* InAg₄Li₃ (space group Im3̄m): r2SCAN meta-GGA density 6.97 g/cm³, energy above competing phases 37 meV/atom, cohesive energy 2.51 eV/atom, states at Fermi level 0.26 per eV per atom
* CdK₂Cl₂F₂ (space group I4/mmm): r2SCAN meta-GGA density 3.21 g/cm³, energy above competing phases -19 meV/atom, cohesive energy 3.39 eV/atom